Crystal & Space group & Case & Functional & Remark & Result & experiment \\
\hline
gallium monophosphide & P6_3/mmc & - & rSCAN & - & E_form -0.01 eV atom⁻¹ & GaP (cubic, F-43m): formation enthalpy -102 kJ/mol \\
Li4TiSnO6 & C2/m & - & GGA-PBEsol & - & hole effective mass mh* harmonically averaged over directions 1.362 mₑ; highest Γ-point phonon frequency of the simulation cell 674.2 cm^-1 & - \\
ZnWO4 & P2/c & - & r²SCAN & - & shortest bond length from W to its first coordination sphere 1.790 Å; maximum distance from W to its first-shell neighbors 2.141 Å & - \\
NaAlSTe & I212121 & - & r²SCAN & - & hole effective mass mh* harmonically averaged over directions 1.273 mₑ; highest Γ-point phonon frequency of the simulation cell 433.3 cm^-1 & - \\
Ba2BiTaO6 & C2/m & -1% uniaxial strain along [001] & HSE06+BSE & - & refractive index n at 589 nm with electron-hole interaction 2.450 & - \\
PtRhCuAl3 & I4/mmm & - & HSE & - & E_form -0.89 eV atom⁻¹ & - \\
CaPtP & P63/mmc & - & r²SCAN & - & ρph(300 K) in the ab plane 18.95 uOhm cm; c-axis ρe-ph at 300 K 229.4 uOhm cm; electron-phonon coupling constant λ 0.635; electronic mean free path ℓ at 300 K 5.215 nm & - \\
Ba2Sc2O5 & C2/m & - & HSE & - & calculated bandgap 5.20 eV & - \\
Ca2ThTe4 & Cmmm & - & HLE17 & doubtful & average electron effective mass 4.42 mₑ & - \\
Zr3ON & R32 & - & GGA-PBEsol & - & DOS near EF (about ±0.2 eV) 0.437 states/eV per atom; Hill shear modulus 115.5 GPa; modulus of elasticity (Hill average) 290.9 GPa; elastic constant C11 360.8 GPa; elastic constant C12 108.5 GPa; elastic constant C13 133.1 GPa & - \\
HfAuAl & F-43m & - & DFT-LDA & without LO-TO splitting & highest Γ-point phonon frequency 265 cm^-1 & - \\
Mg4Rh3Ni & R-3m & - & GGA-PBEsol & - & electron-phonon resistivity at 300 K 5.4 uOhm cm & - \\